Calculated properties

| crystal | system | method | spin multiplicity of the lowest electronic state |
|---|---|---|---|
| gaseous Sc(MeCp) | name: (methylcyclopentadienyl)scandium | ωB97M-V//ωB97X-D3(BJ) | 3 |